PBEsol run on Sr2Bi2Cu2S4TeSe (#38) (remark: doubtful: the cell and its end members may not have kept one structure) finished: ΔE_mix vs. Cmcm SrBiCuS2Se and Cmcm SrBiCuS2Te = 5.107 meV per atom